tetragonal Ta3ZrW2 in No. 123, on the lattice of Ta3NbW2
functional: r²SCAN-L
DOS within ~0.2 eV of EF: 0.982 states/eV per atom

rhombohedral ordered Sn0.375Si0.625 in No. 160
functional: PBEsol+SOC
DOS within ~0.2 eV of EF: 0.186 states/eV per atom